K₄PaNp₃S₈ in R-3m by r2SCAN+rVV10 -> Fermi-level density of states 0.28 per eV per atom
SrFe₂OS₂ in Pmmn by HSE06 -> calculated band gap 2.50 eV